DFT results

At the r2SCAN level, a (101) slab of delta-tantalum oxide nitride shows a surface formation energy of 1.06 J m-2.

At the PBE level, the (0001) surface of NpB2 (space group P6/mmm) shows a surface formation energy of 2.78 J m-2.

According to r²SCAN+rVV10, a (0001) slab of Cs3C8 (space group No. 187) has a surface formation energy of 0.12 J m-2.

At the PBE level, the (130) surface of NiB (space group Cmcm) (no spin) shows a surface formation energy of 1.78 J m-2.

According to r2SCAN, a (101) slab of RhPrGe3 (space group No. 107) has a surface formation energy of 1.16 J m-2.

At the r²SCAN+rVV10 level, the (101) surface of TiNiSi-type LaPtSn (space group Pnma) shows a surface formation energy of 1.08 J m-2.

According to r2SCAN, a (103) slab of OsReSi3 (space group No. 116) has a surface formation energy of 1.90 J m-2.

At the r²SCAN+rVV10 level, a (100) slab of cobalt sulfoantimonide (space group No. 14) (no spin) shows a surface formation energy of 0.85 J m-2.

At the r2SCAN level, a (001) slab of Sm2SrS2F4 (space group No. 129) (another cut) shows a surface formation energy of 0.46 J m-2.

According to r²SCAN+rVV10, a (101) slab of TiSiSe (space group No. 62) has a surface formation energy of 1.02 J m-2.

According to r²SCAN+rVV10, a (100) slab of CuNa2KO2 (space group No. 107) has a surface formation energy of 0.59 J m-2.

At the r2SCAN level, a (211) slab of Pt3Er5 (space group No. 140) shows a surface formation energy of 1.04 J m-2.

According to r2SCAN, a (010) slab of aluminum fluoride oxide (space group No. 31) has a surface formation energy of 0.51 J m-2.

According to r²SCAN+rVV10, the (331) surface of BaSrPdAg (space group F-43m) has a surface formation energy of 0.66 J m-2.

At the r2SCAN level, a (331) slab of GaZrPd2 (space group No. 225) shows a surface formation energy of 1.55 J m-2.

According to PBE, a (112) slab of Ag2LaSi2 (space group No. 139) has a surface formation energy of 1.03 J m-2.

According to r²SCAN+rVV10, the (110) surface of marcasite-type FeSe2 (space group Pnnm) (no spin) (remark: may be polar) has a surface formation energy of 1.44 J m-2.

At the r2SCAN level, the (112) surface of LaAlSi3 (space group I4mm) shows a surface formation energy of 0.78 J m-2.

According to r²SCAN+rVV10, a (001) slab of IrBa3C (space group No. 47) has a surface formation energy of 0.38 J m-2.

At the r2SCAN level, a (10-10) slab of Ga3Tc2Zr3B (space group No. 193) shows a surface formation energy of 1.71 J m-2.

According to r2SCAN, a (103) slab of Ni2BaSi2 (space group No. 139) (no spin) has a surface formation energy of 0.82 J m-2.

According to r2SCAN, a (051) slab of PdLaGe (space group No. 44) has a surface formation energy of 1.10 J m-2.

At the r2SCAN level, a (001) slab of lanthanum scandium oxide (space group No. 74) shows a surface formation energy of 1.33 J m-2.

At the r2SCAN level, the (10-12) surface of BaAgP (space group P63/mmc) shows a surface formation energy of 0.65 J m-2.

At the PBE level, the (331) surface of Rh2P (space group Fm-3m) shows a surface formation energy of 1.69 J m-2.

At the r²SCAN+rVV10 level, a (10-11) slab of BiAgBa (space group No. 194) (another cut) shows a surface formation energy of 0.87 J m-2.

At the r2SCAN level, a (105) slab of Ce2N2Te (space group No. 139) shows a surface formation energy of 0.79 J m-2.

According to r2SCAN, a (101) slab of Be4Hf3H (space group No. 44) has a surface formation energy of 2.37 J m-2.

According to r²SCAN+rVV10, a (10-11) slab of disodium hexachlorostannate (space group No. 162) has a surface formation energy of 0.19 J m-2.

At the r2SCAN level, a (210) slab of DyLaSi (space group No. 62) shows a surface formation energy of 0.99 J m-2.

According to r²SCAN+rVV10, a (20-21) slab of SnNaN (space group No. 186) (remark: may be polar) has a surface formation energy of 1.01 J m-2.

At the r2SCAN level, a (001) slab of La2ON (space group No. 123) shows a surface formation energy of 0.80 J m-2.